DFT results

| compound | symmetry | system | theory | remark | result |
|---|---|---|---|---|---|
| diamond-cubic Ge | Fd-3m | interstitial Cu, at the measured lattice, charge +1, atom: Ge with 4 Ge at 2.45 to 2.49 Å and 1 Cu at 2.53 Å, 2.5 Å from the defect | DFT-r2SCAN | - | ground-state q_Bader(Ge) -0.07 e; shift in the QTAIM atomic charge of Ge from its value in the defect-free crystal -0.07 e |
| argutite (GeO2) | - | As_{Ge}–F_{O} complex, charge 0, atom: Ge with 5 O at 1.82 to 1.87 Å and 1 F at 1.94 Å, 1.9 Å from the defect | DFT-r2SCAN | - | ground-state q_Bader(Ge) 2.60 e; shift in the QTAIM atomic charge of Ge from its value in the defect-free crystal 0.02 e |
| clean Si0.5Ge0.5(100)-p(2×2) with buckled dimers | - | surface Ge atom (bonded to H and 3 Si; 0.4 Å below the adsorbate-free surface's top heavy atom) beside reacted HCl (split into Cl (on Si) and H (on Ge)), adsorbed at a surface density of 0.82 × 10¹⁴ per cm² | r2SCAN on r2SCAN+rVV10 geometries | one random arrangement of the alloy; other products may be lower | Bader atomic charge q(Ge) in the electronic ground state 0.08 e; Bader atomic charge q(Ge) in the core-hole final state, hole charge counted -0.54 e |